* Ca2PbI6 (space group #162), 2D slab, 1 monolayer: HSE06+D3 CBM effective mass 0.69 m₀
* Chevrel-phase Mo3Te4, boron-on-tellurium substitution (3-fold site), on 1 of 16 sublattice sites: PBEsol substitution energy 3.04 eV
* Nb3Mo3PtAl (space group #146): r2SCAN+SOC density of states within about 0.4 eV of the Fermi energy 1.000 states/eV per atom
* Rh6Al2B (space group #225): HSE06 (remark: doubtful: it includes the strain energy of another functional's geometry) formation energy -0.70 eV atom⁻¹
* Ta3C2 (space group R-3c), (10-11) surface, 9.0 Å film: r2SCAN surface energy 3.39 J m-2
* B1 indium monoarsenide, lithium-on-indium substitution, on 1 of 16 sublattice sites: PBEsol density of states within about 0.4 eV of the Fermi energy 0.544 states/eV per atom
* Si5C3 (space group P3m1), neutral C interstitial, 32-atom cell: PBEsol density of states within about 0.4 eV of the Fermi energy 0.144 states/eV per atom
* Ta2MoSi2C5 (space group #156): PET-MAD-S 1.6 (machine-learned potential) elastic tensor component C44 66.55 GPa, Voigt-Reuss-Hill Poisson ratio ν_VRH 0.316
* Ta5VMo4 (space group P4/mmm), (110) surface, 6.8 Å film: HSE06 theoretical band gap 0.00 eV
* LiFeW2O8 (space group C2/c), Sn substituting for Fe, 1 in 4: r2SCAN (remark: not the ground state) a-axis lattice constant 9.359 Å, lattice parameter b 11.47 Å, lattice parameter c 4.915 Å, average of the 6 shortest interatomic distances from the doping site 2.055 Å, per-atom volume change ΔV/V0 1.376 %
* silicon(IV) oxide (space group #72): SOGGA theoretical largest spacing between adjacent energy levels near the Fermi level 5.685 eV, theoretical HOMO-LUMO gap 5.685 eV [expt.: SiO2 (phase not stated): band gap 9.0 eV (indirect)]
* ordered Sc0.5In1.5TiZnN (space group #69): r2SCAN formation energy -0.25 eV atom⁻¹
* Y2HfN3 (space group #164), tin-on-hafnium substitution, on 1 of 4 sublattice sites: r2SCAN+SOC density of states within about 0.4 eV of the Fermi energy 0.220 states/eV per atom
* CsKLi2TiSe4 (space group #3): r2SCAN CBM effective mass 1.89 m₀
* InAl5AsSb5 (space group #156), cadmium-on-aluminum substitution (site 1 of 5), on 1 of 20 sublattice sites: r2SCAN a-axis lattice constant 4.367 Å, lattice parameter c 21.39 Å, average of the 4 shortest interatomic distances from the doping site 2.773 Å, per-atom volume change ΔV/V0 0.581 %
* HfTi6SiC4 (space group #187), neutral carbon vacancy (site 2 of 2), 48-atom host supercell, chemical potentials taken from the elemental phases: PBEsol defect formation enthalpy ΔHf 2.11 eV
* Nb2WTiC4 (space group #160), neutral titanium-on-tungsten antisite, calculated in a cell of 32 atoms: HSE06 density of states within about 0.4 eV of the Fermi energy 0.252 states/eV per atom
* Co2AgAl (space group #156): HSE06 (remark: doubtful: it includes the strain energy of another functional's geometry) formation energy -0.04 eV atom⁻¹
* Sr4BiBr5 (space group C2/m), neutral H interstitial, 30-atom cell, from the pure elements: PBEsol (remark: doubtful) defect formation enthalpy ΔHf 0.84 eV
* Zr5TiC6 (space group C2/m), (100) surface, 6.9 Å film: HSE06 vacuum work function 3.59 eV
* Ta2Se (space group P4/nmm), B substituting for Se, 1 in 8: r2SCAN (remark: doubtful: it includes the strain energy of another functional's geometry) substitution energy 1.32 eV
* ordered CuInS1.5Te0.5 (space group #5), cadmium-on-copper substitution, on 1 of 8 sublattice sites: LDA (remark: doubtful: it includes the strain energy of another functional's geometry) substitution energy 0.32 eV
* WSTe (space group #51), 2D slab, 1 monolayer: HSE12 E_vac − E_CBM 3.42 eV
* Sr4SnS5 (space group #87): SCAN median ħω of optical transitions 4.966 eV
* strontium oxyorthosilicate (space group #130), selenium-on-oxygen substitution (5-fold site), on 1 of 20 sublattice sites: HSE06 substitution energy 2.79 eV
* ordered FrZn0.5Cd0.5Sb0.5As0.5 (space group #8): PET-MAD-S 1.6 (machine-learned potential) bulk modulus 26 GPa
* KLaTi2O6 (space group #123), nitrogen-on-oxygen substitution (site 3 of 3), 8.33% N-doped: SCAN total spin moment ms of the cell 1 μ_B, maximum atom-resolved spin moment 0.562 μ_B
* PbFCl-type calcium hydride chloride, sodium-on-calcium substitution, on 1 of 8 sublattice sites: HSE06 theoretical largest spacing between adjacent energy levels near the Fermi level 4.224 eV, theoretical HOMO-LUMO gap 0.000 eV
* NbMo7 (space group R-3m), Sc substituting for Nb, 1 in 4: r2SCAN+SOC (remark: doubtful: it includes the strain energy of another functional's geometry) substitution energy 0.43 eV
* YSc3In2N6 (space group #5), mercury-on-indium substitution (site 1 of 2), 25% Hg-doped: r2SCAN+D3(BJ)-ATM total spin moment ms of the cell 1 μ_B, maximum atom-resolved spin moment 0.182 μ_B
* Pt2Ni2Cu3Ru (space group #107): PBEsol magnetic moment per atom 0.11 Bohr magnetons per atom
* KAg2VO4 (space group #121): PBEsol CBM effective mass 1.06 m₀